An oxygen divacancy (V_O–V_O) in hexagonal lanthanum sesquioxide (P-3m1) (charge -3, spin 3/2, on the O site with 4 La at a mean 2.39 Å and the O site with 4 La at a mean 2.39 Å, about C2h symmetry, nucleus: La with 7 O at 2.37 to 2.78 Å, 3.8 Å from the atom with the most spin, mean of 2 alike) was studied in HSE (remark: hardly checked against measurements for such a metal; the ground state is unsure; the orbital term is left out, and may be large; the isotropic part lacks core polarization), where its isotropic part of the ¹³⁹La hyperfine tensor equals -30.7 MHz and its axial component T of the ¹³⁹La A-tensor (A∥ = a_iso + 2T) equals -2.72 MHz.